C40 VSi2 in P6222 was studied in LAK (remark: not checked against measurements), where its Fermi surface area (both spin channels included) equals 17.0 Å⁻², its ⟨vF⟩ equals 2.98 ×10⁵ m/s and its density of states at the Fermi level equals 0.610 states/(eV atom). Within r2SCAN + spin-orbit coupling, Al1 Li2 Rh1 in F-43m, no. 216 (remark: not checked against measurements) is found to have a Fermi surface area (both spin channels included) of 31.6 Å⁻², a ⟨vF⟩ of 8.74 ×10⁵ m/s and a density of states at the Fermi level of 0.304 states/(eV atom). Ag5 Ba1 in P6/mmm, no. 191 was studied in r2SCAN + spin-orbit coupling (remark: not checked against measurements), where its Fermi surface area (both spin channels included) equals 20.7 Å⁻², its ⟨vF⟩ equals 7.73 ×10⁵ m/s and its density of states at the Fermi level equals 0.603 states/(eV atom). Within r²SCAN, epsilon-Ti2N in P42/mnm (remark: not checked against measurements) is found to have a Fermi surface area (both spin channels included) of 23.7 Å⁻², a ⟨vF⟩ of 4.10 ×10⁵ m/s and a density of states at the Fermi level of 0.453 states/(eV atom). Within LAK, Al5 W1 in P6₃22, no. 182 (remark: not checked against measurements) is found to have a Fermi surface area (both spin channels included) of 12.6 Å⁻², a ⟨vF⟩ of 8.42 ×10⁵ m/s and a density of states at the Fermi level of 0.154 states/(eV atom). Within GGA-PBEsol, SrAg5 in P6/mmm (remark: not checked against measurements) is found to have a Fermi surface area (both spin channels included) of 26.1 Å⁻², a ⟨vF⟩ of 9.66 ×10⁵ m/s and a density of states at the Fermi level of 0.370 states/(eV atom). Within GGA-PBEsol, CuBe in Pm-3m (remark: not checked against measurements) is found to have a Fermi surface area (both spin channels included) of 48.4 Å⁻², a ⟨vF⟩ of 11.7 ×10⁵ m/s and a density of states at the Fermi level of 0.244 states/(eV atom). B4 V3 in Immm, no. 71 was studied in HSE (remark: not checked against measurements), where its Fermi surface area (both spin channels included) equals 31.0 Å⁻², its ⟨vF⟩ equals 5.79 ×10⁵ m/s and its density of states at the Fermi level equals 0.295 states/(eV atom). CsCl-type osmium monosilicide was studied in TASK (remark: not checked against measurements), where its Fermi surface area (both spin channels included) equals 16.7 Å⁻², its ⟨vF⟩ equals 13.4 ×10⁵ m/s and its density of states at the Fermi level equals 0.106 states/(eV atom). Ni2ZrAl in Fm-3m was studied in HSE (remark: not checked against measurements; the lattice has imaginary phonons at 295 K in one or more functionals; this method has a lower state, which isn't used), where its Fermi surface area (both spin channels included) equals 30.7 Å⁻², its ⟨vF⟩ equals 4.92 ×10⁵ m/s and its density of states at the Fermi level equals 0.594 states/(eV atom). Within LAK, Li1 Pd2 Sn1 in Fm-3m, no. 225 (remark: not checked against measurements; the lattice has imaginary phonons at 295 K in one or more functionals) is found to have a Fermi surface area (both spin channels included) of 37.0 Å⁻², a ⟨vF⟩ of 10.0 ×10⁵ m/s and a density of states at the Fermi level of 0.363 states/(eV atom). NiAs-type CuSn in P6₃/mmc, no. 194 was studied in r²SCAN (remark: not checked against measurements), where its Fermi surface area (both spin channels included) equals 33.2 Å⁻², its ⟨vF⟩ equals 12.8 ×10⁵ m/s and its density of states at the Fermi level equals 0.308 states/(eV atom).